Computed values

1. glassy Ta66N34 (at.%): DFT (r2SCAN) (remark: a learned potential made the glass; some cells are partly ordered; this method failed its lab check) total thermal conductivity (600 K) 6.84 W/(m K)